| Compound | Symmetry | Case | Theory | Result |
|---|---|---|---|---|
| MnNi4Al3 | Im-3m | - | DFT (r2SCAN) | bulk modulus 170 GPa |
| hexagonal Nb₃SeS₃ | No. 176 | - | DFT (r2SCAN) | shear modulus 50 GPa; Young's modulus 125 GPa |
| trigonal NaAgGa₂O₄ | No. 164 | - | hybrid DFT (HSE06) | calculated band gap 2.84 eV |
| monoclinic Sr₂NdMn₃O₉ | No. 15 | - | DFT (r2SCAN) | formation energy -2.75 eV per atom |
| monoclinic Mg₂Si₂AsP₃ | No. 5 | - | a photovoltaic cell's simulation (drift-diffusion, with HSE06's gap and AMSET on r²SCAN's bands) | cell efficiency under the laser at 638 nm 0.40 %; fill factor under the laser at 638 nm 73 %; short-circuit current per watt under the laser at 638 nm 4 mA/W; open-circuit voltage under the laser at 638 nm 1.19 V |
| Li2BiSe3 | P-1 | (001) surface | DFT (r2SCAN) | surface energy 0.29 J/m² |
| triclinic Mn₂Fe₅ | No. 2 | - | DFT (r2SCAN) | formation energy 0.11 eV per atom |
| orthorhombic Ca₅V₃O₁₂ | No. 62 | - | hybrid DFT (HSE06) | calculated least direct gap 0.64 eV |